First-principles data

formula, case, functional, remark, result
zinc-blende BN, "titanium substitutional on boron (Ti_B), q = +1", PBEsol, "from a small supercell, whose images affect the defect strongly", distance from Ti to N (the 4 nearest N) 1.81 Å; stretching force constant between Ti and N (the 4 nearest N) 26.4 eV/Å²
beta-N4Si3, "titanium substitutional on silicon (Ti_Si), uncharged", PBEsol, its small supercell probably lowers the symmetry, distance from Ti to N (the 3 nearest N) 1.88 Å; stretching force constant between Ti and N (the 3 nearest N) 16.7 eV/Å²; distance from Ti to N (the 4th nearest N) 1.89 Å; stretching force constant between Ti and N (the 4th nearest N) 15.5 eV/Å²